Computed values

| Compound | Symmetry | System | Method | Remark | Result |
|---|---|---|---|---|---|
| orthorhombic ZnSr2P2 | No. 72 | - | r²SCAN+rVV10 and r²SCAN | - | electron–LO-phonon coupling constant α_e 1.14; electron polaron binding energy 39 meV; electron polaron effective mass 0.77 m_e; Fröhlich electron-phonon coupling parameter for holes 1.16; polaron binding energy for holes 40 meV; effective mass of the hole polaron 0.76 m_e |
| monoclinic FeSbSe | No. 14 | - | r²SCAN+SOC | The undoped crystal's own electrons and holes change the coefficient by 10 μV/K or more up to 10¹⁹ per cm³ at 600 K and up to 10²⁰ at 900 K, and the second set's often at heavier doping and lower temperature too. Those values, of which some even have their sign reversed, hang on the gap, and on giving electrons and holes the same relaxation time. r2SCAN usually makes a gap too narrow | intrinsic thermopower at 600 K -69 uV/K; intrinsic thermopower at 900 K -160 uV/K |
| tetragonal Ni2La3B2N3 | No. 139 | - | DFT-r2SCAN | - | Drude plasma frequency in the a direction 4.8 eV; c-axis plasma frequency 2.7 eV |
| RbFe2Te3 | Cmcm | Te 3d core level, reference: NiTe2, in space group 164 | DFT-r2SCAN | - | VBM-referenced binding energy (BE) 572.00 eV; core-level binding energy shift -0.62 eV; initial-state contribution to the binding energy shift -1.33 eV; final-state contribution to the core-level shift 0.71 eV |